Calculated properties

Compound  Space group  Theory  Compression modulus [GPa]
Ta4GaSe4S4  F-43m, No. 216  PET-MAD-S 1.6 (machine-learned potential)  67